Computed values

Task: estimate the HSE06 hybrid DFT result for the Ga_As-Ga_As complex in zinc blende gallium arsenide (charge +1, spin 1/2, about Cs symmetry, nucleus: Ga with 3 As at 2.44 to 2.46 Å and 1 Ga at 2.56 Å, 2.56 Å from the atom with the most spin, mean of 2 alike) (remark: the ground state is unsure).
Answer: site spin magnetisation (Voronoi-cell integration) 0.143 electrons, s-projected spin magnetization within the atom's PAW sphere 0.013 electrons, l = 1 component of the spin population in the atom's PAW sphere 0.104 electrons and d-projected spin magnetization within the atom's PAW sphere 0.011 electrons

Task: estimate the optB88-vdW//rev-vdW-DF2 result for SiH₃CH₃ adsorbate on delta-Ni₂Si(100) indexed with b < a < c, Ni termination, precovered with Cl at 5.7 nm⁻² (1.05 nm² surface supercell) (remark: the same calculation in rev-vdW-DF2 missed its lab check on clean surfaces; it may split as it lands).
Answer: ΔΔE_ads vs. clean surface (positive = weaker binding) 0.26 eV